Compound	System	Functional	Remark	Result
Li + Cr system (two neutral atoms in free space)	lowest electronic state found, relative to the separate atoms	scalar-relativistic ωB97M-V	not checked against measurements	interatomic potential at 0.07 Å 9109.1 eV; interatomic potential at 0.1 Å 5382.8 eV; interatomic potential at 0.125 Å 3792.4 eV; interatomic potential at 0.15 Å 2810.1 eV; interatomic potential at 0.2 Å 1679.8 eV; interatomic potential at 0.25 Å 1064.2 eV
an isolated pair of neutral Cr and Zn atoms	lowest electronic state found, relative to the separate atoms	scalar-relativistic CCSD(T)	not checked against measurements	interatomic potential at 2.2 Å 0.345 eV; interatomic potential at 2.4 Å -0.061 eV